Simulation summary

crystal, space group, case, functional, PBE decomposition energy Ed (compound minus competing-phase mixture) [meV/atom]
Mg3Cu2Sn3, Imm2, compare: mixture, PBE against the same mixture, 61
PdBe12, I4/mmm, compare: mixture, PBE against the same mixture, 80
BaGe(BO3)2, R-3, compare: mixture, PBE against the same mixture, 34
fluorite-type PtGa2, Fm-3m, compare: mixture, PBE against the same mixture, -24
Ni3CdZn2, P4/mmm, compare: mixture, PBE against the same mixture, 31
Li3(N3)Cl2, C2/m, compare: mixture, PBE against the same mixture, 43
TaNBr, Pmmn, compare: mixture, PBE against the same mixture, 43
YGeI, P-3m1, compare: mixture, PBE against the same mixture, 59
NiHg, Pm-3m, compare: mixture, PBE against the same mixture, 206
SrAg4Sb2, R-3m, compare: mixture, PBE against the same mixture, 12
BaCu2Sn2, C2/m, compare: mixture, PBE against the same mixture, 5
LuAl2Si2, P-3m1, compare: mixture, PBE against the same mixture, 32
TaNb2O3, P4/mmm, compare: mixture, PBE against the same mixture, -3
Li6PbSi, P4/mmm, compare: mixture, PBE against the same mixture, 30